Simulation summary

GGA-PBE predicts that tetragonal ordered PbS₀.₈Te₀.₂ in I4/m (remark: doubtful: it includes the strain energy of another functional's geometry) has a formation energy from the elements of -0.49 eV atom⁻¹.

GGA-PBE predicts that orthorhombic Co₂Fe₃NiSn₆ in Cmmm has a net spin moment of 0.51 μ_B/atom.

PET-MAD-S 1.6 (machine-learned potential) predicts that trigonal AsGa₆N₅ in P31m has a volume per atom of 12.9 Å³/atom.

PBE+D4 gives the (110) surface of diaspore (HAlO2) in Pnma (6.9 Å film) an E_vac − E_VBM of 5.90 eV.

HSE06@PBE predicts that an isolated sheet of monoclinic BiSbTe₃ in P2₁/m (number of layers: 2) has an electron affinity (EA) of 4.14 eV.

GGA-PBE gives a neutral vacancy on the Cl sublattice (next to 2 Ag and 4 Na) in tetragonal Ag₃Br₂Cl₂Na in P4mm (cell size N_atoms = 32) an average outward displacement of the defect's nearest neighbors of 0.149 Å and a maximum host-atom displacement of 0.352 Å.

vdW-DF-C09 predicts that the (11-20) surface of TiNbCN in R3m (9.3 Å film) has a work function of 3.56 eV.

LDA predicts that monoclinic AsNbPTa in Cm has a formation energy from the elements of -0.89 eV atom⁻¹.